First-principles data

When Fm-3m ZrO2(111) on Fm-3m Be2C(111) is calculated with r2SCAN+rVV10 with HSE06 band edges, the valence band offset of ZrO2 with respect to Be2C is -4.08 eV and the conduction band offset of ZrO2 with respect to Be2C is -0.998 eV.
We ran r2SCAN+rVV10 on a hcp thallium(0001)/cubic dititanium carbide (111) junction and found that its work of separation is 2.49 J m⁻², its shortest nearest-neighbour distance across the interface is 2.78 Å and its ΔΦ (Tl relative to Ti2C) is -1.04 eV.
When tetragonal hafnium oxide (001) on top of β-TeO3(01-12) is calculated with r2SCAN+rVV10 with HSE06 band edges, the valence band offset of HfO2 with respect to TeO3 is 1.19 eV and the conduction band offset of HfO2 with respect to TeO3 is 4.35 eV.
We ran r2SCAN+rVV10 on a rhombohedral RbSmS2(0001)/trigonal thulium oxysulfide (0001) junction and found that its work of separation is 0.169 J m⁻², its shortest nearest-neighbour distance across the interface is 3.06 Å and its interface dipole potential is -0.278 eV.